First-principles data

Within r2SCAN0, MnBiO4 in I41/amd (spins up-down-up-down) is found to have a largest atomic spin magnetic moment of 1.964 μ_B and an energy relative to the solution from a ferromagnetic initial guess of -0.298 meV per Mn atom.
Within DFT-LDA, LiCaFeO3 in C2 is found to have a largest atomic spin magnetic moment of 3.705 μ_B.